{"compound": "Ba₂PdO₂F₂ (103)", "space_group": "I4/mmm", "system": "O termination above F", "method": "r²SCAN", "workfunction [eV]": 4.80}
{"compound": "hexagonal PtSn (10-11)", "system": "half a plane of Pt termination above Sn", "method": "r²SCAN", "workfunction [eV]": 4.69}
{"compound": "Y₃Mg₅ (110)", "space_group": "Cmmm", "system": "half a plane of Mg termination above YMg", "method": "r²SCAN", "workfunction [eV]": 3.45}
{"compound": "NbRh₂Cu (100)", "space_group": "P4/mmm", "system": "NbRh termination above RhCu", "method": "r²SCAN", "workfunction [eV]": 4.67}
{"compound": "Mn₂FeAl₃ (103)", "space_group": "P4/mmm", "system": "Mn₂FeAl₃ termination above Mn₂FeAl₃", "method": "r²SCAN", "workfunction [eV]": 4.60}
{"compound": "BaRh2P2", "space_group": "I4/mmm", "system": "(101) surface, ending in P over Rh", "method": "r²SCAN", "workfunction [eV]": 4.13}
{"compound": "La₃Nb₈O₂₄ (20-1)", "space_group": "C2/m", "system": "2 O termination above Nb₂O₄", "method": "r²SCAN", "workfunction [eV]": 5.22}
{"compound": "Sr₂IrN₂ (101)", "space_group": "I4/mmm", "system": "Sr termination above N", "method": "r²SCAN", "workfunction [eV]": 1.86}